an adlayer of NH3 on Al-terminated RuAl(100), 1.07 nm² cell by rev-vdW-DF2 (remark: the program warned about an electronic state) -> WF at 5.6 per nm² 2.49 eV, average net Bader charge on each adsorbate at 5.6 nm^-2 -0.25 e, WF at 7.4 per nm² 2.54 eV, average net Bader charge on each adsorbate at 7.4 nm^-2 -0.27 e